{"compound": "amorphous InGaO_x (In/Ga = 1/2)", "system": "H atom (neighbours Ga at 1.55 Å (which has 4 O); nearest O at 2.35 and 2.65 Å) at interstitial H (charge -1; as H on metal; nearest metals Ga at 1.5 Å, Ga at 2.2 Å, Ga at 2.8 Å, Ga at 3.1 Å and Ga at 3.7 Å)", "method": "r2SCAN", "remark": "such values missed their lab check, which had only other elements; a learned potential made the glass; usually not the lowest form at this charge; includes a lasting rearrangement of the glass", "C_Q (e²qQ/h) of ²H [MHz]": 0.087, "EFG asymmetry parameter η": 0.06}
{"compound": "MoH2 adsorbed on Si-terminated Mo3Si(110)", "method": "optB88-vdW//rev-vdW-DF2", "remark": "the same calculation in rev-vdW-DF2 missed its lab check", "formation energy with respect to solid Mo and gas-phase H₂ [eV]": 0.56}
{"compound": "diamond cubic Si", "space_group": "Fd-3m", "system": "In on Si's site next to interstitial H, charge 0, C1 but nearly Cs symmetry, local vibrational mode: the highest of 2, mainly a stretch of Si-H", "method": "r2SCAN", "fraction of the mode's kinetic energy localized on the defect's H atom": 0.98, "displacement angle θ relative to ⟨111⟩ (defect H) [deg]": 7}
{"compound": "beta-Ga₂O₃ (010) (clean surface)", "system": "F atom (in C5HF6O2; bonded to C; F-C 1.33 Å; one of 3 alike) of reacted hexafluoroacetylacetone (enol) (split into C5HF6O2 (on Ga and O) and H (on O)), coverage 0.73 per nm²", "method": "r2SCAN on r2SCAN+rVV10 geometries", "remark": "the surface is metastable, as it has a lower form; other products may be lower", "ground-state Bader charge of F [e]": -0.66, "Q_Bader of F (final state, incl. core-hole charge) [e]": 0.07, "Bader electron gain ΔN of the adsorbate in response to core ionization (overestimates the transferred charge)": 0.18, "spread of the F 1s initial-state shifts across like atoms (highest minus lowest) [eV]": 0.29}
{"compound": "free-standing (100) slab of polar orthorhombic (Pca21) Hf₀.₅Zr₀.₅O₂ with 6 cation layers", "system": "polar axis c, Hf and Zr in alternate planes, at +3% biaxial strain, bare", "method": "one-shot HSE06 on r2SCAN+rVV10 orbitals and geometries", "remark": "not checked against measurements; it may have no barrier to the lower form; only metastable; the k-mesh can miss a band edge", "electron affinity from the bulk CBM at the positive polar surface [eV]": 3.50, "depth of the bulk conduction band minimum below the vacuum level of the negative polar face [eV]": 3.02}
{"compound": "4H-SiC", "system": "Si-on-C antisite next to a vacancy on the C sublattice, 4H polytype, charge 0, C1 symmetry, local vibrational mode: the 2nd highest of 2, in a phonon gap", "method": "r2SCAN", "remark": "its lab check passed, but had no case like this", "wave number within the harmonic approximation [cm^-1]": 650}
{"compound": "α-Al₂O₃", "system": "Zr-for-Al substitution, in its lowest form at each charge", "method": "r2SCAN", "remark": "not checked against measurements", "lowest eigenvalue of the elastic dipole tensor in charge state +1, with the Fermi level at the VBM (positive for lattice expansion) [eV]": 15.9, "intermediate principal value of the elastic dipole tensor (positive = expansive) for charge state +1, Fermi level at the VBM [eV]": 15.9, "largest principal elastic dipole component, q = +1, Fermi level referenced to and set at the VBM (positive sign for lattice dilation) [eV]": 18.6}
{"compound": "vacancy-compensated Mg-doped Pca2₁ Hf₀.₅Zr₀.₅O₂, Mg on 6.25% of cation sites and vacancies on 3.12% of O sites", "system": "(001) film at 0% biaxial strain, one quasi-random Hf15Zr15Mg2O62 cell, single domain, axis 1 the long one and 3 along the polarization as counted from fluorite", "method": "PBEsol", "remark": "not checked against measurements", "piezoelectric charge constant d33,f of a clamped film, perpendicular to the film plane [pm/V]": -1.93}
{"compound": "decomposition of an adsorbed C6 chain to adsorbed CCCC and adsorbed C2 on aluminum-terminated Al₃Ta(110)", "system": "chain-C6: a chain of bare carbon atoms", "method": "r2SCAN+rVV10//rev-vdW-DF2", "remark": "not checked against measurements", "surface reaction energy ΔE, each adsorbate in its own cell [eV]": 0.63}
{"compound": "GaAs", "space_group": "F-43m", "system": "Bi on As's site at the extrinsic stacking fault on (111), charge 0", "method": "r2SCAN (VASP)", "remark": "not checked against measurements; no larger than its uncertainty", "change in the fault energy per 1% of sites (of the As sites, estimated for a dilute random solution) [mJ/m²]": -0.1}
{"compound": "amorphous InGaZnO_x (In/Ga/Zn molar ratio 3/1/1)", "system": "O atom (neighbours In at 2.12 Å (which has 6 O), In at 2.14 Å (6 O), In at 2.18 Å (5 O), In at 2.28 Å (4 O); 3.66 Å from the defect) at an O vacancy (charge 0; the missing O was bonded to 3 In; nearest metals In at 1.7 Å, In at 2.0 Å, In at 2.6 Å, Zn at 3.3 Å and In at 3.6 Å), 1 eV broadening, energy scale calibrated to ZnO's measured peak", "method": "r2SCAN with a full core hole", "remark": "such values missed their lab check; a learned potential made the glass", "O K-edge absorption threshold (taken at a cross-section of 0.25 Mb) [eV]": 531.57, "O K-edge XAS centroid (528–548 eV) [eV]": 538.46, "position of the 1st of 3 absorption peaks at the O K edge [eV]": 533.1, "O K-edge XAS peak position (peak 2 of 3) [eV]": 538.7, "hν at O K-edge XAS peak 3 of 3 [eV]": 545.4}
{"compound": "amorphous In-Ga-Zn oxide (In:Ga:Zn = 5:1:6)", "system": "Zn atom (with a share of the trapped electrons; neighbours O at 1.92, 2.03 and 2.11 Å; nearest metal In at 2.56 Å; 1.76 Å from the defect) at an O vacancy holding one H (charge -1; as H on metal; the missing O was bonded to 2 In and 2 Zn; nearest metals Zn at 1.8 Å, In at 2.0 Å, Zn at 2.3 Å, In at 2.7 Å and In at 3.7 Å)", "method": "LAK ΔSCF on r2SCAN geometries", "remark": "not checked against measurements; a learned potential made the glass; it may ionize in a larger cell; metals trap two of the electrons, and in HSE06 such forms are almost never as stable as charge +1; without the cell's charged background, about 0.2 eV higher per unit of positive charge", "Zn 2p chemical shift in binding energy, referenced to the average of all Zn sites in the defect-free film [eV]": -0.25}
{"compound": "gas-phase dissociative ionization e⁻ + ZnMe(iBu) → ZnMe + iBu⁺ (rearranged) + 2 e⁻", "method": "PBE0-D3(BJ)//ωB97X-D3(BJ)", "remark": "not checked against measurements", "thermodynamic threshold energy at 0 K [eV]": 9.29}
{"compound": "amorphous InGaZnO₄ cooled from the melt at 3 K/ps", "system": "Ga atom (bonded to 4 O; 2.32 Å from the defect) at interstitial H (charge +1; as a hydroxyl; nearest metals Ga at 2.3 Å, Zn at 2.4 Å, Zn at 2.5 Å, Ga at 2.6 Å and Zn at 3.2 Å)", "method": "HSE06 on r2SCAN geometries", "remark": "such values missed their lab check; a learned potential made the glass", "⁷¹Ga quadrupolar coupling constant C_Q [MHz]": 11.6}
{"compound": "Mo(NtBu)2(NMe2)2 adsorbed on hydroxylated monoclinic HfO2(-111), with 2.3 terminal OH and 2.3 bridging OH per nm²", "system": "coverage 0.57 per nm², intact", "method": "r2SCAN+rVV10", "shortest N(adsorbate)-Hf(surface) bond length [Å]": 2.35, "shortest Mo(adsorbate)-O(surface) bond length [Å]": 2.43, "maximum adsorption-induced Mo–N bond length change [Å]": 0.206, "maximum adsorption-induced C–N bond length change [Å]": 0.032, "maximum adsorption-induced C–H bond length change [Å]": -0.017}
{"compound": "antiperovskite AuCa₃N", "system": "r2SCAN structure", "method": "PBEsol + Boltzmann transport with a constant mean free path", "remark": "the same calculation in r2SCAN missed its lab check; the mean Hall coefficient's sign depends on the scattering that is assumed", "295 K ordinary Hall coeff. (low field, − for electrons, + for holes) [×10⁻¹⁰ m³/C]": -1.52}
{"compound": "clean (10-10)-oriented GaN surface", "system": "reaction Ge (adatom) + Ga (top layer) → Ge (top layer) + Ga (adatom) (an adatom's exchange into the top layer), 1.32 nm² cell", "method": "RPBE//r2SCAN+rVV10", "remark": "not checked against measurements", "activation barrier [eV]": 1.12, "backward reaction barrier [eV]": 1.74}
{"compound": "α-quartz SiO2", "space_group": "P3221", "system": "Al on Si's site", "method": "r2SCAN", "Al–O nearest-neighbour bond length for charge 0 [Å]": 1.69, "off-centre displacement of the Al atom at charge 0 [Å]": 0.22}
{"compound": "gas-phase reaction CH3CH2NHCH3 → CH3NH2 + C2H4", "method": "transition-state theory on ωB97M-V//PBE0-D3(BJ) with Lindemann falloff", "remark": "this method missed its lab check on main-group rates", "log10 of the rate constant in s⁻¹ at 300 °C in 100 Pa of N₂": -12.1}
{"compound": "gas-phase dissociation InMe(tBu) → InMe + tBu", "method": "r2SCAN-D4//ωB97X-D3(BJ)", "remark": "not checked against measurements", "BDE(0 K) [eV]": 0.60}
{"compound": "the aqueous reaction HF + SiH2F2 → SiHF3 + H2", "system": "undissociated molecules at 1 mol/L in pure water, no explicit solvent", "method": "PBE0-D3(BJ)/SMD//B3LYP-D4", "remark": "checked against only a few measurements; the continuum hydrates HF too weakly", "ΔG_rxn at 25 °C [kJ mol⁻¹]": -109.4}
{"compound": "W (110), bare", "system": "reaction Ru(tmm)(CO)3 → C7H5O3Ru* + H* (by C-H scission; Ru(tmm)(CO)3 = tricarbonyl(trimethylenemethane)ruthenium) at a full inhibitor layer of ethanol (bound by EtOH → C2H5O* + ½ H2; 6.7 per nm²), less one molecule per cell,, 1.48 nm² cell", "method": "r2SCAN+rVV10", "remark": "other bonds change too; the inhibitors move aside, over an unknown barrier; the reference layer relaxed to a lower form", "C–H distance between the reacting atoms in the transition state [Å]": 1.48, "H–W distance between the reacting atoms in the transition state [Å]": 1.78, "C–W distance between the reacting atoms in the transition state [Å]": 2.53}
{"compound": "adsorbed SiHOCH(CH₃)₂ on Si-terminated C54-TiSi₂(111)", "method": "rev-vdW-DF2", "remark": "this method missed its lab check", "formation energy referenced to gas-phase CH₄, H₂O, SiH₄ and H₂ [eV]": 0.67}
{"compound": "Sc(C₂H₄)Cl₂ on the Al/Sc-terminated (111) surface of Al₃Sc", "method": "rev-vdW-DF2", "shortest adsorbate-to-substrate Sc–Al bond distance [Å]": 2.80, "minimum Sc(ads)-Sc(surf) bond distance [Å]": 3.54, "shortest adsorbate-to-substrate C–Al bond distance [Å]": 2.14, "shortest adsorbate-to-substrate C–Sc bond distance [Å]": 2.31, "shortest adsorbate-to-substrate H–Sc bond distance [Å]": 2.25, "shortest adsorbate-to-substrate Cl–Sc bond distance [Å]": 2.64}